AgAu6Sn2 [C2/m]
functional: r2SCAN
D(EF) with spin-orbit interaction: 0.33 per eV per atom

Y3NiSn7 [Amm2, No. 38]
functional: r2SCAN
D(EF) with spin-orbit interaction: 0.39 per eV per atom